Calculated properties

When copper dinitrate (Cu(NO3)2) [Pbca] is calculated with r2SCAN+U+rVV10, the shear modulus is 14 GPa and the Young's modulus is 38 GPa.
We ran r2SCAN+rVV10 on Ba3(O2)4 [Cmmm] and found that its volume is 16.6 Å³/atom.
We ran vdW-DF3-opt2 on CuNb8Si2S16F6 [P-3m1] and found that its net magnetic moment is 0.00 μB/atom.
When BaCa7Nb8F48 [P1] is calculated with r²SCAN (remark: the magnetic order is undecided), the largest atomic moment is 0.49 μB, the magnetisation is 0.08 T and the lead of parallel spins over the best other order is 0.0 meV per magnetic atom.
We ran r²SCAN on the Zr3Ta2N4 (10-17) surface [P63/mmc] and found that its work function is 3.32 eV.
We ran r2SCAN+rVV10 on Rb4Tl2PbHg8CdS16 [F222] and found that its formation energy is -0.53 eV/atom.
We ran r²SCAN on Li12Mg3Zr6N14 [P-3] and found that its bulk modulus is 138 GPa.
When Ti4Nb2CdB10S2 [P-6m2] is calculated with r²SCAN, the bulk modulus is 135 GPa.
We ran r²SCAN on K2CdO2 [P21/c] and found that its net magnetic moment is 0.00 μB/atom.
When the (010) surface of PdAu9Ta12N10 [Pmm2] is calculated with RPBE (remark: on the PdAu side of (010), next to Pd), the barrier to splitting gaseous H2O in RPBE is 1.39 eV and the transition-state energy for splitting H2O in RPBE is 1.39 eV.
We ran r²SCAN on the Mg2ScSbO6 (0001) surface [R-3] and found that its surface energy is 1.36 J/m2.
When KDySiO4 [Pnma] is calculated with r²SCAN, the electronic permittivity by r2SCAN is 2.92.
When CsNi3FeO8 [R-3m] is calculated with r2SCAN+U, the volume is 15.6 Å³/atom.
When La3NTe [P63/mmc] is calculated with r2SCAN+rVV10, the net magnetic moment is 0.00 μB/atom.
When the LuMgAlO4 (101) surface [Pnma] (against: GaN) is calculated with r²SCAN, the semilocal ionisation energy is 6.66 eV and the semilocal electron affinity is 2.24 eV.
We ran r²SCAN on the HfFeAs (210) surface [Pnma] and found that its work function is 3.95 eV.
We ran r²SCAN on NbW2B3 [Cmcm] and found that its bulk modulus is 329 GPa.
We ran HSE on ordered W0.5Mo0.5O3 [Pmn21] and found that its calculated band gap is 2.65 eV.
We ran r2SCAN+U on V2SiO4 [Pnma] (remark: the magnetic order is undecided) and found that its net magnetic moment is 0.00 μB/atom.
When Ba3Ge(PF6)8 [C2] is calculated with HSE06+D3, the net magnetic moment is 0.00 μB/atom.
When Ru2Ga5Ge [Pnnm] is calculated with GGA-PBEsol, the volume is 17.3 Å³/atom.
We ran r2SCAN+rVV10 on GaAlGe2TeSe [R3m] and found that its density is 4.79 g/cm³, its energy above competing phases is 19 meV/atom and its cohesive energy is 3.77 eV/atom.
When Li3Ti3Mo4Si4N16 [P3m1] is calculated with r²SCAN, the formation energy is -1.16 eV/atom.
When the LiIr4Bi12 (110) surface [Im-3] is calculated with r2SCAN+rVV10, the surface energy is 0.80 J/m2.
We ran r2SCAN+D4 on HfTe4 [P21/m] and found that its formation energy is -0.58 eV/atom.
We ran r²SCAN on KYH4 [R-3m] and found that its density is 2.33 g/cm³, its energy above competing phases is 106 meV/atom and its cohesive energy is 2.86 eV/atom.
We ran r²SCAN on ThCo3 [P63/mmc] and found that its formation energy is 0.15 eV/atom.
We ran r2SCAN+U on the CaLa3Al6Th2O18 (11-20) surface [P321] and found that its surface energy is 1.39 J/m2.
When a (001)-oriented surface of pentavanadium octasulfide (V5S8) [C2/m] is calculated with r²SCAN (remark: on the first side of (001), O next to V, H to S), the barrier to splitting gaseous H2O in r2SCAN is 0.23 eV, the barrier to splitting adsorbed H2O in r2SCAN is 0.77 eV, the transition-state energy for splitting H2O in r2SCAN is 0.23 eV and the energy of H2O's fragments side by side in r2SCAN is -0.20 eV.
We ran r2SCAN+rVV10 on the (11-20) surface of B3AsP2 [P3m1] and found that its surface energy is 1.71 J/m2.
We ran r2SCAN+rVV10 on the W2Fe2GaSb (102) surface [I-42d] (spin-unpolarized) and found that its surface energy is 2.87 J/m2.
When PtSbAs [Pca21] is calculated with r2SCAN+rVV10, the formation energy is -0.54 eV/atom.